First-principles data

TiFe5Co6 intermetallic (Cmmm, #65) was studied in r²SCAN, where its titanium electric field gradient (Vzz) equals -0.52 ×10²¹ V/m², its asymmetry parameter η of the Ti EFG tensor equals 0.42, its Ti quadrupolar coupling constant CQ (absolute value) equals 3.11 MHz and its highest NQR transition frequency for Ti equals 0.654 MHz.
La3Pd8Zn3 intermetallic (C2/m, #12) was studied in r²SCAN, where its average Bader charge of La equals 1.59 e, its average Bader charge of Pd equals -0.67 e and its average Bader charge of Zn equals 0.19 e.
Within r²SCAN, RhPtGa4 intermetallic (I41/amd, #141) is found to have an abs. cross section per particle volume (small sphere in water, 400–700 nm) of 27 μm²/μm³ and an abs. cross section per particle volume (small sphere in water, 700–1350 nm) of 1.9 μm²/μm³.
Within r²SCAN, EuNiIn2 intermetallic (Cmcm, #63) is found to have a Fermi-level DOS projected onto Eu 5d orbitals (per eV per Eu atom) of 0.48, a Fermi-level DOS projected onto Eu 4f orbitals (per eV per Eu atom) of 0.96, a Fermi-level DOS projected onto Ni 3d orbitals (per eV per Ni atom) of 0.42, a Fermi-level DOS projected onto In 5s orbitals (per eV per In atom) of 0.046 and a Fermi-level DOS projected onto In 5p orbitals (per eV per In atom) of 0.40.
nickel palladium germanide (NiPdGe2) (P21/m, #11) was studied in r²SCAN, where its Fermi-level DOS projected onto Ni 3d orbitals (per eV per Ni atom) equals 0.49, its Fermi-level DOS projected onto Pd 4d orbitals (per eV per Pd atom) equals 0.16, its Fermi-level DOS projected onto Ge 4s orbitals (per eV per Ge atom) equals 0.075 and its Fermi-level DOS projected onto Ge 4p orbitals (per eV per Ge atom) equals 0.27.
Within r²SCAN+rVV10, rubidium yttrium actinium sulfide (Rb3YAc2S6) (C2/m, #12) is found to have a distance to the convex hull of 15 meV atom⁻¹, a cohesive energy of the solid of 4.92 eV/atom, a mass density of 4.48 g/cm3 and a ΔHf (incl. SOC) of -2.167 eV/atom.
Within r²SCAN + SOC, Cs2Ru(NO)Cl5·2H2O (P21/c, #14) is found to have a valence-band spin-splitting energy of 0.00 meV, a linear-in-k valence-band spin-splitting parameter of 0.00 eV Å, a conduction band spin-splitting energy of 0.00 meV and a coefficient α of the linear-in-k spin splitting in the conduction band of 0.00 eV Å.
MnGeAsO (P4/nmm, #129) was studied in r²SCAN+rVV10, where its formation energy per atom equals -0.54 eV/atom.
hafnium tin bromide (HfSnBr6) (P-31c, #163) was studied in HSE, where its computed band gap equals 3.44 eV.
Sc4Pt3Ag intermetallic (R-3m, #166) was studied in r²SCAN, where its formation energy per atom equals -1.07 eV/atom.
Within r²SCAN+U+rVV10, PbVO2H2F3 (P-1, #2) is found to have a volume of 11.4 A^3/atom.
Within HSE, HoAgPb intermetallic (P63mc, #186) (remark: 4f levels left out) is found to have a computed band gap of 0.00 eV.
Within r²SCAN+rVV10, Ca2(CN2)I2 (C2/m) is found to have a calcium electric field gradient (Vzz) of 1.50 ×10²¹ V/m², an asymmetry parameter η of the Ca EFG tensor of 0.92, a Ca quadrupolar coupling constant CQ (absolute value) of 1.48 MHz, a highest NQR transition frequency for Ca of 0.289 MHz, a carbon electric field gradient (Vzz) of -4.34 ×10²¹ V/m² and an asymmetry parameter η of the C EFG tensor of 0.07.
barium tin iodide (Ba4SnI4) (C2/m, #12) was studied in r²SCAN+rVV10, where its 5p orbital population per I atom (occupied states) equals 5.7 and its occupied I 5p band centre relative to the VBM equals -4.38 eV.
Sr2Ag6Zn intermetallic (P-3m1, #164) was studied in r²SCAN, where its mean Sr Bader volume equals 19.2 Å3, its mean Ag Bader volume equals 23.5 Å3 and its mean Zn Bader volume equals 19.0 Å3.
Within HSE, Lu6SeO12 (R-3, #148) is found to have a computed band gap of 3.63 eV.
SrGeSe3 (C2/m, #12) was studied in r²SCAN+rVV10, where its elastic stiffness C44 equals 22.5 GPa, its elastic stiffness C55 equals 25.4 GPa, its elastic stiffness C66 equals 12.6 GPa, its elastic stiffness C15 equals 7.7 GPa, its elastic stiffness C25 equals 1.3 GPa and its elastic stiffness C35 equals 11.2 GPa.
Ge5Te6 (C2/m) was studied in HSE, where its computed band gap equals 0.00 eV.
nickel aluminum silicide (NiAl2Si) (Pnma, #62) was studied in r²SCAN, where its interband contribution to ε2 at 3 eV equals 21 and its interband contribution to ε2 at 5 eV equals 11.
Within r²SCAN, lanthanum silver silicide (La3Ag4Si4) (Immm, #71) is found to have an unscreened Drude plasma energy of 2.84 eV, a lowest principal unscreened plasma frequency of 2.17 eV, a lowest plasmon excitation energy of 12.92 eV, a total solar absorptance of an opaque surface of 51 %, a light transmittance τv of a 10 nm layer of 30 % and a spectral width of the indefinite-permittivity range of 0.00 eV.
Within r²SCAN+rVV10, C13H16O2 (C2, #5) is found to have a distance to the convex hull of 138 meV atom⁻¹, a cohesive energy of the solid of 4.82 eV/atom and a mass density of 1.26 g/cm3.
Within r²SCAN, HfNi9Zn2 intermetallic (P4/mmm, #123) is found to have a Ni–Ni nearest-neighbor distance of 2.48 angstrom, a minimum Ni–Zn interatomic distance of 2.48 angstrom and a minimum Hf–Ni interatomic distance of 2.56 angstrom.
KN2H6Cl (C2/c, #15) was studied in HSE, where its computed band gap equals 5.99 eV.
EuSr3N2I2 (P3m1, #156) was studied in r²SCAN+rVV10, where its average Bader charge of Sr equals 1.41 e, its average Bader charge of Eu equals 1.37 e, its average Bader charge of N equals -1.98 e and its average Bader charge of I equals -0.82 e.
C15H10BF2NO (P-1, #2) was studied in r²SCAN+rVV10, where its elastic stiffness C44 equals 8.3 GPa, its elastic stiffness C55 equals 5.2 GPa, its elastic stiffness C66 equals 5.4 GPa, its elastic stiffness C14 equals 0.8 GPa, its elastic stiffness C15 equals 1.4 GPa and its elastic stiffness C16 equals 0.1 GPa.
La8RuIn3 (P63mc) was studied in r²SCAN, where its In quadrupolar coupling constant CQ (absolute value) equals 58.7 MHz and its highest NQR transition frequency for In equals 9.55 MHz.
ErCoIn5 intermetallic (P4/mmm, #123) was studied in r²SCAN, where its plasma energy ħω_p equals 4.42 eV, its RMS Fermi velocity equals 7.23 ×10⁵ m/s, its ρ0 × λ equals 18.9 ×10⁻¹⁶ Ω m², its smallest intraband plasma frequency equals 3.55 eV, its highest plasma frequency ωp in any direction equals 4.80 eV and its ρ0λ along the best axis equals 16.3 ×10⁻¹⁶ Ω m².
Within r²SCAN+U, plutonium oxide (Pu7O12) (R-3, #148) is found to have a density of states at the Fermi level of 0.83 per eV per atom.
cesium terbium fluoride (Cs3TbF6) (Fm-3m, #225) was studied in r²SCAN (remark: 4f levels left out), where its ∂Eg/∂p equals 52.9 meV/GPa, its computed dE_g/d ln V equals -1.56 eV, its computed volume deformation potential of the minimum direct band gap equals -1.66 eV and its bulk modulus equals 29.5 GPa.
barium neptunium fluoride (BaNp2F11) (Ibam, #72) was studied in HSE, where its computed band gap equals 0.20 eV.
YCoRu intermetallic (Imma, #74) was studied in r²SCAN, where its elastic stiffness C11 equals 202 GPa, its elastic stiffness C12 equals 86.3 GPa, its elastic stiffness C13 equals 134 GPa, its elastic stiffness C22 equals 180 GPa, its elastic stiffness C23 equals 105 GPa and its elastic stiffness C33 equals 182 GPa.
Ti2Al intermetallic (P63/mmc, #194) was studied in r²SCAN, where its volume equals 16.4 A^3/atom.